Simulation summary

Cs2LiAsO4 (space group Cmc2_1, orthorhombic) by DFT (r2SCAN) -> band-gap shift per unit pressure 137 meV/GPa, computed dE_g/d ln V -4.52 eV, computed change in the smallest direct energy gap per unit volumetric strain -4.60 eV, bulk modulus −V(∂P/∂V) 33.0 GPa
NiNb2O6 (nickel niobate) (space group C2/m, monoclinic) by r²SCAN+U -> band-gap shift per unit pressure -13.3 meV/GPa, computed dE_g/d ln V 2.41 eV, computed change in the smallest direct energy gap per unit volumetric strain 1.19 eV, volume dependence of the magnetic moment, ∂ln m/∂ln V 0.09, bulk modulus −V(∂P/∂V) 180 GPa
ZnBeS2 (space group Pmn2_1, orthorhombic) by DFT (r2SCAN) -> band-gap shift per unit pressure -34.0 meV/GPa, computed dE_g/d ln V 2.93 eV, computed change in the smallest direct energy gap per unit volumetric strain 2.75 eV, bulk modulus −V(∂P/∂V) 86.3 GPa
MnIn2SnO6 (space group R-3, rhombohedral) by r²SCAN+U -> band-gap shift per unit pressure -65.5 meV/GPa, computed dE_g/d ln V 6.65 eV, computed change in the smallest direct energy gap per unit volumetric strain 6.70 eV, volume dependence of the magnetic moment, ∂ln m/∂ln V 0.05, bulk modulus −V(∂P/∂V) 101 GPa
V2O5 (vanadium pentoxide) (space group P1, triclinic) by r²SCAN+rVV10 -> band-gap shift per unit pressure -38.9 meV/GPa, computed dE_g/d ln V 0.80 eV, computed change in the smallest direct energy gap per unit volumetric strain 2.99 eV, bulk modulus −V(∂P/∂V) 20.5 GPa; vs expt.: V2O5 (Pmmn): bulk modulus = 50 GPa
Ba2TeSe (space group P4/mmm) by r²SCAN+rVV10 -> band-gap shift per unit pressure -53.3 meV/GPa, computed dE_g/d ln V 1.91 eV, computed change in the smallest direct energy gap per unit volumetric strain 1.91 eV, bulk modulus −V(∂P/∂V) 35.8 GPa
Ag(C4H4N2)(NO2) (space group C2/c, monoclinic) by r²SCAN+rVV10 -> band-gap shift per unit pressure 42.6 meV/GPa, computed dE_g/d ln V -0.88 eV, computed change in the smallest direct energy gap per unit volumetric strain -0.88 eV, bulk modulus −V(∂P/∂V) 20.8 GPa
ScInW2O8 (space group P-3m1, trigonal) by r²SCAN+U -> band-gap shift per unit pressure -269 meV/GPa, computed dE_g/d ln V 8.86 eV, computed change in the smallest direct energy gap per unit volumetric strain 8.77 eV, bulk modulus −V(∂P/∂V) 33.0 GPa
C11H12N4 (space group P-1, triclinic) by r²SCAN+rVV10 -> band-gap shift per unit pressure -128 meV/GPa, computed dE_g/d ln V 1.43 eV, computed change in the smallest direct energy gap per unit volumetric strain 1.31 eV, bulk modulus −V(∂P/∂V) 11.2 GPa
ordered BaSr1.5Ca0.5MgSi2O8 (space group P3m1, trigonal) by DFT (r2SCAN) -> band-gap shift per unit pressure 61.3 meV/GPa, computed dE_g/d ln V -6.80 eV, bulk modulus −V(∂P/∂V) 111 GPa
NaMnVO4 (space group Pnma, orthorhombic) by r²SCAN+U -> band-gap shift per unit pressure -41.9 meV/GPa, computed dE_g/d ln V 3.59 eV, computed change in the smallest direct energy gap per unit volumetric strain 3.70 eV, volume dependence of the magnetic moment, ∂ln m/∂ln V 0.10, bulk modulus −V(∂P/∂V) 85.6 GPa
Ba2CeTaO6 (space group C2/m, monoclinic) by r²SCAN+U -> band-gap shift per unit pressure -37.7 meV/GPa, computed dE_g/d ln V 5.03 eV, computed change in the smallest direct energy gap per unit volumetric strain 4.97 eV, volume dependence of the magnetic moment, ∂ln m/∂ln V 0.04, bulk modulus −V(∂P/∂V) 133 GPa
GaSnIrS2 (space group Cm) by DFT (r2SCAN) -> band-gap shift per unit pressure 17.6 meV/GPa, computed dE_g/d ln V -1.81 eV, computed change in the smallest direct energy gap per unit volumetric strain -1.81 eV, bulk modulus −V(∂P/∂V) 103 GPa
BaMg5Sb4 (space group P-3m1, trigonal) by r²SCAN+rVV10 -> band-gap shift per unit pressure -8.6 meV/GPa, computed dE_g/d ln V 0.38 eV, computed change in the smallest direct energy gap per unit volumetric strain -0.58 eV, bulk modulus −V(∂P/∂V) 43.9 GPa
Ba3Tm4O9 (space group R32, rhombohedral) by DFT (r2SCAN) (remark: 4f levels left out) -> band-gap shift per unit pressure 28.0 meV/GPa, computed dE_g/d ln V -3.32 eV, computed change in the smallest direct energy gap per unit volumetric strain -3.32 eV, bulk modulus −V(∂P/∂V) 119 GPa
Ca2MoF8 (space group C2/m) by r²SCAN+U -> band-gap shift per unit pressure 19.6 meV/GPa, computed dE_g/d ln V -0.58 eV, computed change in the smallest direct energy gap per unit volumetric strain -0.76 eV, volume dependence of the magnetic moment, ∂ln m/∂ln V 0.03, bulk modulus −V(∂P/∂V) 29.7 GPa